Calculated properties

Task: estimate the HSE06 result for a (100)-oriented surface of tetragonal Sr4PbSe5 (space group No. 87) (14.7 Å slab).
Answer: mean nearest-neighbour distance 3.035 Å, slab thickness d between the centres of the outermost atoms 13.94 Å and shortest interatomic distance 2.896 Å

Q: What does r2SCAN give for a (11-20)-oriented surface of rhombohedral BaAuO2 (space group No. 166) (10.4 Å slab)?
A: The mean nearest-neighbour distance is 2.086 Å, the slab thickness d between the centres of the outermost atoms is 8.242 Å and the shortest interatomic distance is 1.889 Å.

Task: estimate the r2SCAN result for a (001)-oriented surface of tetragonal Nb5Se4 (space group No. 87) (3.4 Å slab).
Answer: mean nearest-neighbour distance 2.595 Å, slab thickness d between the centres of the outermost atoms 2.801 Å and shortest interatomic distance 2.586 Å

Q: What does r2SCAN give for a (100)-oriented surface of orthorhombic Ge9C (space group No. 44) (7.7 Å slab)?
A: The mean nearest-neighbour distance is 2.249 Å, the slab thickness d between the centres of the outermost atoms is 6.931 Å and the shortest interatomic distance is 1.886 Å.

Task: estimate the r2SCAN result for the (010) surface of Ru3CuAl6 (space group Amm2) (6.5 Å film).
Answer: mean nearest-neighbour distance 2.518 Å, slab thickness d between the centres of the outermost atoms 4.676 Å and shortest interatomic distance 2.411 Å

Task: estimate the r2SCAN result for a (0001)-oriented surface of trigonal Pt2AgTe3 (space group No. 164) (15.5 Å slab).
Answer: mean nearest-neighbour distance 2.662 Å, slab thickness d between the centres of the outermost atoms 13.59 Å and shortest interatomic distance 2.610 Å

Q: What does PBEsol give for a (100) film of SrMnSi (about 10 Å thick (on the ordered crystal's own axes), with Ca for the outermost Sr)?
A: The mean nearest-neighbour distance is 2.535 Å, the thickness excluding van der Waals radii is 7.808 Å and the nearest-neighbour distance from a substitution site to the rest of the slab is 2.937 Å.

Q: What does r2SCAN give for a (100)-oriented surface of orthorhombic MoNi5 (space group No. 65) (3.6 Å slab)?
A: The mean nearest-neighbour distance is 2.380 Å, the slab thickness d between the centres of the outermost atoms is 1.917 Å and the shortest interatomic distance is 2.352 Å.

Q: What does r2SCAN give for a (11-20)-oriented surface of rhombohedral MgPtO3 (space group No. 161) (7.7 Å slab)?
A: The mean nearest-neighbour distance is 1.981 Å, the slab thickness d between the centres of the outermost atoms is 7.201 Å and the shortest interatomic distance is 1.875 Å.

Q: What does HSE06 give for a (110)-oriented surface of triclinic Pb7S2Se2Te3 (space group No. 2) (8.5 Å slab)?
A: The mean nearest-neighbour distance is 2.819 Å, the slab thickness d between the centres of the outermost atoms is 7.750 Å and the shortest interatomic distance is 2.714 Å.

Q: What does r2SCAN give for a (001)-oriented surface of orthorhombic Ni2HfSi (space group No. 51) (18.1 Å slab)?
A: The mean nearest-neighbour distance is 2.412 Å, the slab thickness d between the centres of the outermost atoms is 16.36 Å and the shortest interatomic distance is 2.294 Å.

Task: estimate the r2SCAN result for a (10-11)-oriented surface of hexagonal ScCr6Ge6 (space group No. 191) (7.6 Å slab) (remark: doubtful: the cells may be in different spin or electronic states, so their differences needn't come from the stated change).
Answer: mean nearest-neighbour distance 2.504 Å, slab thickness d between the centres of the outermost atoms 6.773 Å and shortest interatomic distance 2.448 Å